First-principles data

the reaction AlCl3* → AlCl2* + Cl* on Al-terminated θ-CuAl2(001) precovered with 21.9 Cu per nm² (1.46 nm² cell) was studied in harmonic transition-state theory on r2SCAN+rVV10//rev-vdW-DF2 (remark: the same calculation in rev-vdW-DF2 missed its lab check on clean surfaces' barriers; the layer has a lower arrangement that the search missed; the barrier may be too high, as the path starts above the reactants' lowest state; the saddle has no imaginary mode on a rigid slab; the surface itself rearranges; counts from the reactant's rearranged layer; the top may be too high, as its layer is in a higher form than the reactant's; the layer is metastable; the saddle is mainly another motion than the bond's breaking; may be too fast, as any rise to the separated fragments isn't counted), where its log10 of the reactive sticking coefficient at 300 °C equals 0.0.
the reaction TiCpCl3* → TiCpCl2* + Cl* on Si-terminated C49-TiSi2(021) (axes a < c < b) was studied in harmonic transition-state theory on RPBE//rev-vdW-DF2 (remark: DFT didn't follow the whole path), where its log10 of the reactive sticking coefficient at 300 °C equals -14.6.
Within harmonic transition-state theory on optB88-vdW//rev-vdW-DF2, the reaction MoO2Br2* → MoOBr2* + O* on Mo(110) precovered with 5.3 H per nm² (1.12 nm² cell) (remark: the same calculation in rev-vdW-DF2 missed its lab check on clean surfaces' barriers; the barrier may be too high, as the path starts above the reactants' lowest state; may be too fast, as any rise to the separated fragments isn't counted) is found to have a decadic logarithm of the reactive sticking coefficient at 300 °C in the absence of blocking by the layer of 0.0.
Within harmonic transition-state theory on r2SCAN+rVV10//rev-vdW-DF2, RuO2* → RuO* + O* on Ru(0001) precovered with 3.9 CO/nm² (slab cell with a surface area of 1.02 nm²) (remark: the same calculation in rev-vdW-DF2 missed its lab check on clean surfaces' barriers; any barrier to entering the layer is left out) is found to have a decadic logarithm of the reactive sticking coefficient at 300 °C in the absence of blocking by the layer of 0.0.
Within harmonic transition-state theory on rev-vdW-DF2, N2H4* → NH2NH* + H* on Rh(111) precovered with 3.0 CH2CHCH2/nm² (slab cell with a surface area of 1.01 nm²) (remark: this method missed its lab check on clean surfaces' barriers; any barrier to entering the layer is left out) is found to have a decadic logarithm of the reactive sticking coefficient at 300 °C in the absence of blocking by the layer of -0.3.
the reaction BH3* → BH2* + H* on Ir(111) precovered with 7.8 F per nm² (1.03 nm² cell) was studied in harmonic transition-state theory on r2SCAN+rVV10//rev-vdW-DF2 (remark: the same calculation in rev-vdW-DF2 missed its lab check on clean surfaces' barriers; any barrier to entering the layer is left out; no saddle was found on the path), where its decadic logarithm of the reactive sticking coefficient at 300 °C in the absence of blocking by the layer equals 0.0.
Within harmonic transition-state theory on rev-vdW-DF2, ScCl3* → ScCl2* + Cl* on Sc-precovered Al/Sc-terminated Al3Sc(111) (10.3 Sc/nm²) (slab cell with a surface area of 1.16 nm²) (remark: this method missed its lab check on clean surfaces' barriers; may be too fast, as any rise to the separated fragments isn't counted) is found to have a log10 of the reactive sticking coefficient at 300 °C of 0.0.
Within harmonic transition-state theory on optB88-vdW//rev-vdW-DF2, the elementary step Al(CH3)3* → Al(CH3)2* + CH3* on the Al/Ni termination of NiAl(110) in the presence of 22.4 preadsorbed Ni atoms/nm² (slab cell with a surface area of 0.94 nm²) (remark: the same calculation in rev-vdW-DF2 missed its lab check on clean surfaces' barriers; the surface itself rearranges; may be too fast, as any rise to the separated fragments isn't counted) is found to have a log10 of the reactive sticking coefficient at 300 °C of 0.0.